DFT results

## low-density amorphous structure of InGaZnO$_4$ at 5.53 grams per cubic centimetre, In atom (neighbours O at 2.06, 2.07, 2.11 and 2.38 Å; H at 1.99 Å; nearest metal Zn at 3.21 Å; 1.99 Å from the defect) at interstitial H (charge -1; as H on metal; nearest metals In at 2.0 Å, In at 2.0 Å, Zn at 2.4 Å, Zn at 2.9 Å and In at 3.1 Å)
LAK ΔSCF on r2SCAN geometries results
remark: not checked against measurements; a learned potential made the glass; usually not the lowest form at this charge; without the cell's charged background, about 0.2 eV higher per unit of positive charge
core-electron binding energy shift ΔCEBE of In 3d from the In mean in the defect-free film: 0.00 eV